Simulation summary

KAgF2 (P63/mmc), ε_biax = +3% in the (11-20) plane, all other strains zero by DD-PBE0 => computed band gap Eg 6.01 eV
Sn3TeSe5 (P3m1) by LDA => computed band gap Eg 0.00 eV